| compound | symmetry | system | theory | remark | residual resistivity ρ0 [micro-ohm cm] | ratio of residual resistivity ρ0 to defect content [μΩ cm per % of sites] |
|---|---|---|---|---|---|---|
| Ru | #194 | random substitution of ruthenium by rhodium, N_defects/N_sites = 25.0/100, static ions, directional average | r2SCAN + Kubo-Greenwood on PBEsol geometries | - | 10.1 | 0.40 |
| Ta | Im-3m | randomly placed interstitial F atoms, 3.0 per 100 lattice sites, atoms at rest, averaged over directions | r2SCAN + Kubo-Greenwood on PBEsol geometries | not checked against measurements | 16.9 | 5.6 |
| Co2 Si1 | #62 | randomly distributed O interstitials, defect-to-lattice-site ratio 6.2:100, initial spin moments aligned parallel, no thermal displacements, directional average, majority and minority spin channels as parallel resistors | r2SCAN + Kubo-Greenwood on PBEsol geometries | not checked against measurements; spin mixing could raise it; the host has few or slow carriers, so it may be off severalfold; any ferromagnetism of this host is weak, and may not be real; this functional tends to overestimate metals' moments | 185 | 30 |